Computed values

| crystal | symmetry | case | theory | remark | density of states within about 0.4 eV of the Fermi level [states/eV per atom] |
|---|---|---|---|---|---|
| C₃PZr₄ | P6₃/mmc | neutral hydrogen interstitial defect, supercell size: 48 atoms | DFT-LDA | - | 0.221 |
| CePdSb₂ | P4/nmm | - | HISS | - | 0.624 |
| ZnAl | P4/nmm | neutral Zn-on-Al antisite, 32-atom cell | r²SCAN+rVV10 | doubtful | 0.319 |
| Ca₃Ni₇Si₂ | R-3m | - | TM | - | 0.564 |